r2SCAN+rVV10 with HSE06 band edges gives the hexagonal YCuO$_2$(11-20)/hexagonal InN(11-20) heterojunction, lattice match 2 an E$_v$(film) - E$_v$(substrate) of -0.422 eV and an E$_c$(film) - E$_c$(substrate) of 2.82 eV.